Calculated properties

Task: estimate the r²SCAN result for caesium carbonate [P63/mmc, hexagonal].
Answer: Bader volume averaged over Cs sites 35.5 Å³, Bader volume averaged over C sites 3.5 Å³ and Bader volume averaged over O sites 18.1 Å³

Task: estimate the r²SCAN result for the copper chromium zirconium sulfide CuCrZrS4 [Cm, monoclinic].
Answer: S 3p-band center vs. VBM (occupied states) -3.32 eV

Task: estimate the r2SCAN+rVV10 result for the potassium praseodymium thulium telluride K3Pr2TmTe6 [C2/m, monoclinic].
Answer: conduction-band effective mass 0.50 mₑ

Task: estimate the r2SCAN+rVV10 result for C12H10Na2O6P2 [C2/c, monoclinic].
Answer: formation energy -0.74 eV/atom

Q: What does r²SCAN give for the Co-Ir compound Co3Ir [I4/mmm, tetragonal]?
A: The net magnetization is 1.72 μB/atom.

Q: What does r²SCAN give for Sc8CS3 [R-3m, rhombohedral]?
A: The interband contribution to ε_2 at 0.5 eV is 52, the interband contribution to ε_2 at 0.75 eV is 40, the interband contribution to ε_2 at 1 eV is 23, the interband contribution to ε_2 at 1.25 eV is 20, the interband contribution to ε_2 at 1.5 eV is 17 and the interband contribution to ε_2 at 2 eV is 12.

Task: estimate the r2SCAN+rVV10 result for Ag3AlTe4 [I-42m].
Answer: Re(ε) at 633 nm 0.37 and absorptive part ε_2 of the complex permittivity for 633 nm light 1.2

Task: estimate the r2SCAN+U+rVV10 result for cesium hexabromotungstate(V) [R3m, rhombohedral].
Answer: bulk-to-shear modulus ratio 3.92, compressional wave velocity 1.82 km s⁻¹, transverse sound velocity 0.79 km s⁻¹, average speed of sound 0.90 km s⁻¹, Debye temperature (Θ_D) 80 K and κ_L,min 0.17 W/(m·K)

Task: estimate the r2SCAN+rVV10 result for TlEuBr3 [Cmcm].
Answer: calculated band gap 0.64 eV

Task: estimate the r2SCAN+rVV10 result for La6Si2AsTe3 [C2/m].
Answer: Te 5p partial density of states at the Fermi level per eV per Te atom 0.047

Task: estimate the r2SCAN+rVV10 result for Ba2SrYSe4 [P2/m].
Answer: interband contribution to ε_2 at 0.5 eV 0.12, interband contribution to ε_2 at 0.75 eV 1.4, interband contribution to ε_2 at 1 eV 0.80, interband contribution to ε_2 at 1.25 eV 0.41, interband contribution to ε_2 at 1.5 eV 0.30 and interband contribution to ε_2 at 2 eV 0.19

Q: What does r²SCAN give for AcTh2GeN5 [I4/mcm, tetragonal]?
A: The ΔE(VB1–VB2) is 0.00 eV.

Q: What does r2SCAN+rVV10 shifted to the HSE06 gap give for the sodium lead indium chloride NaPb2InCl8 [P2/m, monoclinic]?
A: The long-wavelength limit of the optical refractive index n_∞ is 1.91, the high-frequency dielectric constant is 3.66, the refractive index at a wavelength of 589 nm is 1.97, the Δn(λ → ∞) is 0.022, the birefringence value (Δn) at λ = 589 nm is 0.024 and the constringence is 21.

Q: What does r²SCAN give for TaFeSi [Cmcm]?
A: The density of states at the Fermi level with spin-orbit coupling is 0.46 per eV per atom and the E_coh with spin-orbit coupling is 6.08 eV/atom.

Q: What does r²SCAN give for the Zn-In-Bi compound ZnIn8Bi2 [Immm, orthorhombic]?
A: The ħω_p (intraband, unscreened) is 5.62 eV, the lowest bare plasma energy over all polarisations is 5.33 eV, the energy of the lowest plasmon mode is 11.33 eV, the −ε_1/ε_2 at 633 nm is 1.4, the α_s (opaque sample) is 18 % and the visible transmittance T_vis at a film thickness of 10 nm is 14 %.

Task: estimate the r2SCAN+rVV10 result for the radium lead sulfide RaPb2S3 [Immm, orthorhombic].
Answer: ΔE(VB1–VB2) 0.64 eV

Q: What does r²SCAN give for BSeS [P-1]?
A: The r2SCAN E_g w/o SOC is 1.97 eV.

Task: estimate the r²SCAN result for Sr2In3Sn3 [Pmmm].
Answer: ρ × λ (worst axis) 13.8 ×10⁻¹⁶ Ω m²

Q: What does r²SCAN give for the vanadium palladium carbide V3PdC [C2/m, monoclinic]?
A: The ⟨q_Bader⟩(V) is 0.99 e, the ⟨q_Bader⟩(Pd) is -1.08 e and the ⟨q_Bader⟩(C) is -1.90 e.

Q: What does r²SCAN give for the rubidium manganese hydride Rb3MnH5 [I4/mcm, tetragonal]?
A: The ∂E_g/∂p is -132 meV/GPa, the calculated dE_g/d ln V is 1.91 eV, the calculated logarithmic volume derivative of the minimum direct bandgap is 1.91 eV, the d(log moment)/d(log volume) is 0.06 and the K is 14.5 GPa.

Q: What does r2SCAN shifted to the HSE06 gap give for the strontium platinum oxide Sr2PtO3 [Immm, orthorhombic]?
A: The refractive index for 589 nm light polarised parallel to the a-axis is 2.22, the b-axis refractive index at 589 nm is 2.24 and the n (E ∥ c, λ = 589 nm) is 2.24.

Q: What does r²SCAN give for Ce4OS6 [P63mc, hexagonal]?
A: The Ce 5d partial density of states at the Fermi level per eV per Ce atom is 0.031, the Ce 4f partial density of states at the Fermi level per eV per Ce atom is 3.48, the O 2p partial density of states at the Fermi level per eV per O atom is 0.015 and the S 3p partial density of states at the Fermi level per eV per S atom is 0.069.

Q: What does r²SCAN give for the Zr-Zn-In compound ZrZnIn [Cmmm, orthorhombic]?
A: The Drude plasma frequency is 3.61 eV, the rms Fermi velocity ⟨v_F²⟩^(1/2) is 4.94 ×10⁵ m/s, the ρ_0λ product is 19.4 ×10⁻¹⁶ Ω m², the smallest principal plasma frequency is 2.94 eV, the max. plasma freq. is 4.39 eV and the ρλ product along the best axis is 13.5 ×10⁻¹⁶ Ω m².

Q: What does r²SCAN give for ordered Mg0.5Cd0.5S [R-3m, rhombohedral]?
A: The conduction-band effective mass is 0.31 mₑ.